First-principles data

hydroxylated α-cristobalite SiO$_{2}$(101) (single silanols, 4.9 OH/nm²), reaction Mg-O-H* + GaMe3 → Mg-O-GaMe2* + CH4 (next cycle's ligand exchange; following O-H* + MgCp2 → O-Mg(C5H5)* + CpH and then O-Mg(C5H5)* + H2O → O-Mg(OH)* + CpH; the grafted Mg is bonded to two O and one OH of the surface), A$_{cell}$ = 1.63 nm² by transition-state theory on rev-vdW-DF2//r2SCAN+rVV10 (remark: r2SCAN+rVV10 missed its lab check on barriers; a higher saddle may lie on the way; the starting surface has a lower form) -> lg(r/s⁻¹) per vacant site for reaction from the gas phase at 200 °C and 1 Torr -0.9, lg(r/s⁻¹) per vacant site for reaction from the gas phase at 300 °C and 1 Torr -0.8, lg(r/s⁻¹) per vacant site for reaction from the gas phase at 400 °C and 1 Torr -0.6, log10 of the rate constant (s⁻¹) for reaction from the adsorbed state at 100 °C -1.8, log10 of the rate constant (s⁻¹) for reaction from the adsorbed state at 200 °C 1.2, log10 of the rate constant (s⁻¹) for reaction from the adsorbed state at 300 °C 3.2
Si0.5Ge0.5(100)-(2×1), with one F on each dimer atom, etch step (*Ge)(*Si)GeF2 + HF(g) → (*Ge)GeF3 + *SiH (HF breaking the Ge-Si back bond; once the site has reacted with 1 F2), at the Ge that starts bonded to F at 1.72, F at 1.78, Si at 2.40 and Ge at 2.43 Å, whose 2.40 Å bond breaks, 1.22 nm² cell by transition-state theory on HSE06-D3(BJ)//r2SCAN+rVV10 with a ωB97M-V cluster correction (remark: r2SCAN+rVV10 missed its lab check on barriers; one random arrangement of the alloy) -> log10 of the rate of passage through the TS in s⁻¹ per free site from the gas-phase reactant at 1 Torr and 25 °C -25.8, log10 of the rate of passage through the TS in s⁻¹ per free site from the gas-phase reactant at 1 Torr and 250 °C -13.6, log10 of the rate of passage through the TS in s⁻¹ per free site from the gas-phase reactant at 1 Torr and 600 °C -6.9, log10 of the rate constant in s⁻¹ for reaction from the adsorbed state at 25 °C -23.0, log10 of the rate constant in s⁻¹ for reaction from the adsorbed state at 250 °C -7.6, log10 of the rate constant in s⁻¹ for reaction from the adsorbed state at 600 °C 0.5
H-Ge(100) surface (2×1, 1 H on each dimer atom), etch step (*Ge)2(*GeH)Ge• + NF3(g) → (*Ge)2(*GeH)GeF + NF2(g) (the dangling bond taking F from NF3), A$_{cell}$ = 1.28 nm² by transition-state theory on HSE06-D3(BJ)//r2SCAN+rVV10 (remark: this method missed its lab check on barriers; semilocal DFT tends to lower or remove radicals' barriers) -> log10 of the rate of passage through the TS in s⁻¹ per free site from the gas-phase reactant at 1 Torr and 25 °C -0.9, log10 of the rate of passage through the TS in s⁻¹ per free site from the gas-phase reactant at 1 Torr and 250 °C 0.9, log10 of the rate of passage through the TS in s⁻¹ per free site from the gas-phase reactant at 1 Torr and 600 °C 2.1, log10 of the rate constant in s⁻¹ for reaction from the adsorbed state at 25 °C 7.6
F/NH-terminated β-Si$_{3}$N$_{4}$(0001) (6.0 F/nm², 6.0 NH/nm²), etch step (*N)2(*NH)SiF + H2O(g) → (*N)(*NH)SiF(OH) + *NH (H2O breaking the Si-N back bond (to *N)), A$_{cell}$ = 1.50 nm² by transition-state theory on rev-vdW-DF2//r2SCAN+rVV10 (remark: r2SCAN+rVV10 missed its lab check on barriers) -> log10 of the rate of passage through the TS in s⁻¹ per free site from the gas-phase reactant at 1 Torr and 25 °C -20.1, log10 of the rate of passage through the TS in s⁻¹ per free site from the gas-phase reactant at 1 Torr and 250 °C -10.9, log10 of the rate of passage through the TS in s⁻¹ per free site from the gas-phase reactant at 1 Torr and 600 °C -5.8, log10 of the rate constant in s⁻¹ for reaction from the adsorbed state at 25 °C -16.4, log10 of the rate constant in s⁻¹ for reaction from the adsorbed state at 250 °C -4.9, log10 of the rate constant in s⁻¹ for reaction from the adsorbed state at 600 °C 1.2
Si(100)-2×1 slab with the dangling bond of every dimer atom saturated by one H, reaction Si-H* + SiH3(NMe2) → Si-SiH3* + HNMe2 (ligand exchange on a hydrogen-ended surface), A$_{cell}$ = 1.18 nm² by transition-state theory on HSE06-D3(BJ)//r2SCAN+rVV10 with a ωB97M-V cluster correction (remark: not checked against measurements) -> lg(r/s⁻¹) per vacant site for reaction from the gas phase at 100 °C and 1 Torr -9.4, lg(r/s⁻¹) per vacant site for reaction from the gas phase at 200 °C and 1 Torr -7.3, lg(r/s⁻¹) per vacant site for reaction from the gas phase at 300 °C and 1 Torr -5.9, lg(r/s⁻¹) per vacant site for reaction from the gas phase at 400 °C and 1 Torr -4.9, log10 of the rate constant (s⁻¹) for reaction from the adsorbed state at 100 °C -3.6, log10 of the rate constant (s⁻¹) for reaction from the adsorbed state at 200 °C -0.4
bare anatase TiO2(101), reaction SiCl4 → SiCl3* + Cl* (dissociative adsorption), 1.16 nm² cell by transition-state theory on RPBE//r2SCAN+rVV10 (remark: r2SCAN+rVV10 missed its lab check on barriers; a barrierless path may exist) -> lg(r/s⁻¹) per vacant site for reaction from the gas phase at 100 °C and 1 Torr -10.8, lg(r/s⁻¹) per vacant site for reaction from the gas phase at 200 °C and 1 Torr -8.3, lg(r/s⁻¹) per vacant site for reaction from the gas phase at 300 °C and 1 Torr -6.7, lg(r/s⁻¹) per vacant site for reaction from the gas phase at 400 °C and 1 Torr -5.5
clean zincblende ZnS(110), etch step CH3Cl(g) → CH3 (on 1 S) + Cl (on 1 Zn) (CH3Cl breaking its C-Cl bond), 1.22 nm² slab cell by transition-state theory on HSE06-D3(BJ)//r2SCAN+rVV10 (remark: not checked against measurements) -> lg(r/s⁻¹) per free surface site at 25 °C, starting from the gas at a pressure of 1 Torr -7.7, lg(r/s⁻¹) per free surface site at 250 °C, starting from the gas at a pressure of 1 Torr -3.6, lg(r/s⁻¹) per free surface site at 600 °C, starting from the gas at a pressure of 1 Torr -1.2, log10 of the rate constant (s⁻¹) from the adsorbed state at 25 °C -6.6, log10 of the rate constant (s⁻¹) from the adsorbed state at 250 °C 1.4, log10 of the rate constant (s⁻¹) from the adsorbed state at 600 °C 5.6
otherwise hydrogen-covered (11$\bar{2}$0) face of 4H-SiC, reaction SiH2(g) + CH3* → CH2(SiH3)* (insertion in a surface bond) at a surface Si atom, H* on a neighboring C, 1.07 nm² periodic cell by transition-state theory on RPBE//r2SCAN+rVV10 (remark: not checked against measurements) -> lg(r/s⁻¹) per vacant site for reaction from the gas phase at 1100 °C and 1 Torr 0.4, lg(r/s⁻¹) per vacant site for reaction from the gas phase at 1350 °C and 1 Torr 0.9, lg(r/s⁻¹) per vacant site for reaction from the gas phase at 1600 °C and 1 Torr 1.3
bare InAs(001)-β2(2×4), reaction H2S(g) → SH* + H* (dissociative adsorption) at the two atoms of one dimer (bare As and bare As), topmost dimer, cell area 2.96 nm² by transition-state theory on RPBE//r2SCAN+rVV10 (remark: r2SCAN+rVV10 missed its lab check on barriers; the saddle may be that of another motion) -> log rate (base 10, s⁻¹ per free site) with the gas at 1 Torr as the initial state, at 400 °C -5.4, log rate (base 10, s⁻¹ per free site) with the gas at 1 Torr as the initial state, at 550 °C -4.0, log rate (base 10, s⁻¹ per free site) with the gas at 1 Torr as the initial state, at 700 °C -2.9, decadic logarithm of the kinetic constant in 1/s for an intermediate crossing the barrier at 400 °C 2.7, decadic logarithm of the kinetic constant in 1/s for an intermediate crossing the barrier at 550 °C 4.5, decadic logarithm of the kinetic constant in 1/s for an intermediate crossing the barrier at 700 °C 5.7
clean (010)-oriented α-MoO$_{3}$ slab, etch step F2(g) → F (near the surface, with no covalent bond to it) + F (on 1 Mo) (F2 breaking its F-F bond), 1.29 nm² slab cell by transition-state theory on r2SCAN+rVV10 (remark: not checked against measurements; the slab may be too thin) -> lg(r/s⁻¹) per free surface site at 25 °C, starting from the gas at a pressure of 1 Torr -7.7, lg(r/s⁻¹) per free surface site at 250 °C, starting from the gas at a pressure of 1 Torr -3.3, lg(r/s⁻¹) per free surface site at 600 °C, starting from the gas at a pressure of 1 Torr -0.9, log10 of the rate constant (s⁻¹) from the adsorbed state at 25 °C -0.7
bare AlN(10-10), reaction H2 → H* + H* (dissociative adsorption), 0.93 nm² cell by transition-state theory on r2SCAN+rVV10 (remark: this method missed its lab check on barriers) -> log rate (base 10, s⁻¹ per free site) with the gas at 1 Torr as the initial state, at 300 °C 5.3, log rate (base 10, s⁻¹ per free site) with the gas at 1 Torr as the initial state, at 400 °C 5.0
HfO$_{2}$($\bar{1}$11) (monoclinic, fluorinated surface, 18.3 F/nm²), ligand transfer F* + SiF2Cl2 → Cl* + SiF3Cl, which hands Cl to a top Hf atom (originally bonded to 5 F and 3 O), 1.31 nm² slab cell by transition-state theory on RPBE//r2SCAN+rVV10 (remark: r2SCAN+rVV10 missed its lab check on barriers; the barrier may be largely the molecule's release from another site; the starting site has a lower form; the surface is metastable, as it has a lower form) -> lg(r/s⁻¹) per free surface site at 150 °C, starting from the gas at a pressure of 1 Torr -21.2, lg(r/s⁻¹) per free surface site at 250 °C, starting from the gas at a pressure of 1 Torr -17.1, lg(r/s⁻¹) per free surface site at 350 °C, starting from the gas at a pressure of 1 Torr -14.3